* BaPtGe$_{3}$ in #107: HSE06 calculated E$_{gap}$ 0.00 eV
* Rh$_{4}$PtGa$_{5}$ in #123, (110)-oriented surface, 8.3 Å film: HISS calculated E$_{gap}$ 0.00 eV
* ThNiPb in F-43m, (110) surface, 11.6 Å film: HSEsol+SOC calculated E$_{gap}$ 0.00 eV
* LaNiAgSi$_{2}$ in #129, (100)-oriented surface, 4.2 Å film: vdW-DF3-opt1 calculated E$_{gap}$ 0.00 eV
* Sr$_{2}$Cu$_{2}$HfSe$_{5}$ in #12, (010)-oriented surface, 8.0 Å film: optPBE-vdW calculated E$_{gap}$ 1.32 eV
* SrGe2I6 in C2/m: LDA calculated E$_{gap}$ 2.18 eV
* Zn3Al3As2PS3 in Cm: LDA calculated E$_{gap}$ 1.43 eV
* Au$_{3}$Sn$_{2}$Sb, thin film exposing the (110) face, about 13 Å thick (on the ordered crystal's own axes): HSE06 calculated E$_{gap}$ 0.00 eV
* InGaAl4P6 in P1: sX-LDA calculated E$_{gap}$ 1.90 eV
* SrCuO$_{6}$I in #149: HSE06 calculated E$_{gap}$ 2.62 eV
* Li$_{6}$AsP in #38: PBEsol calculated E$_{gap}$ 0.54 eV
* AgAl, thin film exposing the (100) face, about 9 Å thick ({110} on the underlying cubic axes): HSE06 calculated E$_{gap}$ 0.00 eV